r²SCAN+rVV10 gives Y4Sb3Te (Pm-3m) an unscreened Drude plasma energy of 3.43 eV, a first (lowest) plasmon energy of 15.22 eV, a solar absorptance at zero transmittance of 63 %, a daylight transmittance of a 10 nm film of 41 % and a mean ε2 over 800–2500 nm (interband only, no Drude term) of 4.5. r2SCAN predicts that YRhBN (P4/nmm, No. 129) has a nearest-neighbour bond length d(B–N) of 1.49 Å, a nearest-neighbour bond length d(Rh–B) of 2.18 Å and a nearest-neighbour bond length d(Y–N) of 2.28 Å.